With r2SCAN+rVV10, we obtain for a (30-31)-oriented trigonal YAl3Te6 surface in P-31c a surface energy per unit area of 0.35 J/m^2. Calculations on the (100) surface of Mo2Ga3 in P4/mbm with r²SCAN (remark: perhaps lowered by a distortion) yield a surface energy per unit area of 0.90 J/m^2. With r²SCAN, we obtain for a (010)-oriented monoclinic SrO2·8H2O surface in P2/c (differently terminated) (remark: may be polar) a surface energy per unit area of 0.31 J/m^2. Calculations on a (010)-oriented monoclinic Zn19Hf20N40 surface in Cm with r²SCAN yield a surface energy per unit area of 1.65 J/m^2. Calculations on the (001) surface of BaLa2O4 in Pnma with r²SCAN yield a surface energy per unit area of 0.66 J/m^2. With r2SCAN+rVV10, we obtain for the (001) surface of KThIr3Si3 in P4/nmm a surface energy per unit area of 0.15 J/m^2. Calculations on a (211)-oriented orthorhombic AgScHfSe4 surface in Imma with r²SCAN yield a surface energy per unit area of 0.55 J/m^2. With r²SCAN, we obtain for a (11-26)-oriented rhombohedral Zr2Fe3Pd surface in R-3m a surface energy per unit area of 2.27 J/m^2. Calculations on a (100)-oriented orthorhombic Ba3SnSi3Se surface in Pnma with r2SCAN+rVV10 (remark: perhaps lowered by a distortion) yield a surface energy per unit area of 0.63 J/m^2. Calculations on the (110) surface of Hg2Zn2Se3S in C2 with r²SCAN yield a surface energy per unit area of 0.31 J/m^2. Calculations on a (22-1)-oriented monoclinic Li2GdSiO3N surface in Cm with r²SCAN (remark: may be polar) yield a surface energy per unit area of 1.50 J/m^2. Calculations on a (211)-oriented cubic antiperovskite Ca3SiO surface with GGA-PBEsol yield a surface energy per unit area of 1.04 J/m^2. With r²SCAN, we obtain for a (100)-oriented orthorhombic GdYFe2O6 surface in Pmc21 a surface energy per unit area of 1.39 J/m^2. With r²SCAN, we obtain for a (10-14)-oriented rhombohedral Pb2La15Ga2Al13O48 surface in R3 (remark: may be polar) a surface energy per unit area of 1.42 J/m^2. Calculations on the (110) surface of ZnGaAlO4 in Imma with r²SCAN (remark: may be polar) yield a surface energy per unit area of 2.04 J/m^2. Calculations on the (113) surface of Sr2Ca2GeTe2 in Fdd2 with r2SCAN+rVV10 (remark: may be polar) yield a surface energy per unit area of 0.73 J/m^2.